First-principles data

Q: What does HSE give for K3Al2GaSb3H3 (space group Cm) (remark: doubtful: it includes the strain energy of another functional's geometry)?
A: The KAlSbH–KGaSbH mixing energy (R3m endmembers as reference) is 0.922 meV atom⁻¹.